Calculated properties

Q: What does LDA + Kubo-Greenwood on PBEsol geometries give for randomly distributed Sn_Ir substitutional defects in iridium (Ir) in Fm-3m (N_defects/N_sites = 5.8/100, static ions, directional average)?
A: The ρ_res is 26.0 uOhm cm and the residual resistivity per unit defect concentration is 4.5 μΩ cm per % of sites.

Q: What does LDA + Kubo-Greenwood on PBEsol geometries give for randomly placed Cu atoms on Ni sites in NiSi in Pnma (6.2 per 100 lattice sites, or 12% of the Ni sites, atoms at rest, averaged over directions) (remark: the extrapolation to zero broadening is over 20% unsure)?
A: The ρ_res is 8.7 uOhm cm and the residual resistivity per unit defect concentration is 1.4 μΩ cm per % of sites.

Task: estimate the PBEsol + Kubo-Greenwood result for randomly placed Rh atoms on Ni sites in NiAl in Pm-3m (2.8 per 100 lattice sites, or 6% of the Ni sites, atoms at rest, averaged over directions).
Answer: ρ_res 6.3 uOhm cm and residual resistivity per unit defect concentration 2.2 μΩ cm per % of sites

Task: estimate the PBEsol + Kubo-Greenwood result for randomly placed Nb atoms on Ru sites in Ru in P63/mmc (3.1 per 100 lattice sites, atoms at rest, averaged over directions).
Answer: ρ_res 7.5 uOhm cm and residual resistivity per unit defect concentration 2.4 μΩ cm per % of sites